DFT results

compound	space group	case	functional	remark	result
hafnium zirconium niobium telluride HfZr2NbTe8	P-1	neutral missing tellurium atom (site 2 of 4), 24-atom cell, chemical potentials of the pure elements	optB88-vdW	-	formation energy E_f 2.8 eV
Cs5CuSb2	R-3m	(10-10) surface, 9.2 Å film	r2SCAN+rVV10	-	surface formation energy 0.4 J/m^2
Nb4MoCN4	P3m1	Ta substituting for Nb (site 2 of 4), 1 in 16	r2SCAN+SOC	doubtful: it includes the strain energy of another functional's geometry	energy of substitution 0.0 eV
CaVAs2O8	C2/m	(100) surface, 8.0 Å film	GGA-PBEsol	-	magnetization M 0.1 μ_B/atom
thallium iron sulfide TlFeS2	C2/m	(100) slab, thickness t = 15.1 Å	r²SCAN	not the ground state; doubtful	average nearest-neighbor distance 2.328 Å; separation of the film's two opposite outermost atomic planes 13.92 Å; smallest interatomic separation 2.099 Å
rhodium palladium arsenide RhPdAs	-	(100) thin film, approximately 8 Å thick, indexed in the ordered unit cell, with Ir on the outermost Rh sites	HSE	-	computed bandgap 0.0 eV
InRhBr6	C2	-	MACE-MPA-0+D3(BJ) (machine-learned potential)	-	formation energy per atom -0.9 eV per atom
RbCuCl3	C2/c	-	HSE	-	computed largest spacing between adjacent energy levels near the Fermi level 2.805 eV; computed energy gap between occupied and unoccupied states 2.607 eV; largest atomic spin magnetic moment 0.656 μ_B